Simulation summary

Task: estimate the r2SCAN result for AlRhCoTa (space group F-43m).
Answer: largest atomic magnetic moment 1.63 μB, saturation magnetisation μ_0M_s 0.41 T, magnitude of the spin polarization at the Fermi level 100 % and lowest energy among non-FM spin configurations, referenced to FM 16 meV per magnetic atom

Task: estimate the r2SCAN+U result for Co$_{2}$Cs$_{2}$O$_{5}$ (space group C2/c).
Answer: largest atomic magnetic moment 2.75 μB, saturation magnetisation μ_0M_s 0.00 T and lowest energy among non-FM spin configurations, referenced to FM -425 meV per magnetic atom

Q: What does r2SCAN give for FeCo$_{2}$S$_{4}$ (space group Imma)?
A: The largest atomic magnetic moment is 3.40 μB, the saturation magnetisation μ_0M_s is 0.17 T, the magnitude of the spin polarization at the Fermi level is 27 % and the lowest energy among non-FM spin configurations, referenced to FM is -51 meV per magnetic atom.

Q: What does r2SCAN give for Tc$_{4}$ZrGd (space group P-3m1) (remark: the magnetic order is undecided)?
A: The largest atomic magnetic moment is 7.12 μB, the saturation magnetisation μ_0M_s is 0.00 T, the magnitude of the spin polarization at the Fermi level is 0.0 % and the lowest energy among non-FM spin configurations, referenced to FM is -1 meV per magnetic atom.

Q: What does r2SCAN give for Al$_{3}$Hf$_{5}$ (space group P6$_{3}$/mcm)?
A: The largest atomic magnetic moment is 0.11 μB, the saturation magnetisation μ_0M_s is 0.04 T, the magnitude of the spin polarization at the Fermi level is 3 % and the lowest energy among non-FM spin configurations, referenced to FM is 2 meV per magnetic atom.

Q: What does r2SCAN give for PdFeF$_{5}$ (space group P-1)?
A: The largest atomic magnetic moment is 3.87 μB and the lowest energy among non-FM spin configurations, referenced to FM is 19 meV per magnetic atom.

Task: estimate the r2SCAN result for Mn$_{2}$LiKAs$_{2}$ (space group P4/nmm).
Answer: largest atomic magnetic moment 4.06 μB, saturation magnetisation μ_0M_s 0.00 T and lowest energy among non-FM spin configurations, referenced to FM -395 meV per magnetic atom

Q: What does r2SCAN give for GdIn3 (space group Pm-3m)?
A: The largest atomic magnetic moment is 7.22 μB, the saturation magnetisation μ_0M_s is 0.00 T and the magnitude of the spin polarization at the Fermi level is 0.0 %.